the RPA on the bulk modulus (on r²SCAN's orbitals) predicts that MgPd3Au (C2/c) has a bulk modulus by the RPA of 152 GPa.